When Ni2GeP in Pbcm is calculated with DFT (r2SCAN), the average net Bader charge per Ni atom is 0.03 e, the average net Bader charge per Ge atom is 0.22 e and the average net Bader charge per P atom is -0.28 e.

We ran DFT (r2SCAN) on Fe₅Se₄ in I4/m, no. 87 and found that its average net Bader charge per Fe atom is 0.62 e and its average net Bader charge per Se atom is -0.78 e.